Calculated properties

BiRuMnP3 in Pm | MACE-MPA-0 (machine-learned potential) | volume 16.5 A^3/atom